Co₃Ni₂Ag (P-6m2) | HSE06 | net magnetic moment: 1.22 μB per atom
TiCoSi₄ (R-3m), Ni dopant on a Si site (6-fold site), 1 of 16 replaced | optPBE-vdW (remark: doubtful: it includes the strain energy of another functional's geometry) | substitution energy: 0.43 eV